Calculated properties

With hybrid DFT (HSE06), we obtain for RbH2Br2Cl in Imm2, #44 a calculated Eg (direct) of 6.49 eV.
Calculations on K2CuTaSe4 in Fddd, #70 with hybrid DFT (HSE06) yield a calculated Eg (direct) of 2.96 eV.
Calculations on Tl3VO4 in P6_3, #173 with hybrid DFT (HSE06) yield a calculated Eg (direct) of 3.85 eV and a calculated Eg (with SOC) of 3.29 eV.
With DFT (r2SCAN), we obtain for BaSr(TeO3)2 in P1, #1 (nonmagnetic calculation) a calculated Eg (direct) of 4.06 eV.